Crystal & Space group & Functional & Result & measured \\
\hline
As2 S4 Sn3 Te2 & R-3m & r²SCAN+rVV10 & shear modulus 26.4 GPa; Young's modulus 66.0 GPa; Poisson's ratio ν 0.25; volumetric mass density 5.42 g/cm³; bulk modulus of elasticity 41.8 GPa; universal anisotropy index A^U 1.2 & - \\
Ca2 Na3 Se6 U1 & C2/m & r²SCAN+rVV10 & volume 26 Å³ per atom & - \\
Al2 Th3 & P4/mbm & r2SCAN meta-GGA & shear modulus 35.8 GPa; Young's modulus 91.1 GPa; Poisson's ratio ν 0.27; volumetric mass density 9.05 g/cm³; bulk modulus of elasticity 64.0 GPa; universal anisotropy index A^U 0.84 & density 8.98 g/cm³ (tetragonal, powder, experimental density) \\
La1 O3 Pd1 & R-3c & r2SCAN meta-GGA & magnetisation μ_0M 0.048 T; Fermi-level spin polarization -16 % & - \\